Calculated properties

According to r2SCAN, La2InSn [P4/mmm] (on the lattice of La2InGa) has a DOS near E<sub>F</sub> (about ±0.2 eV) of 0.959 states/eV per atom and an average Fermi velocity of 3.525 10⁵ m/s.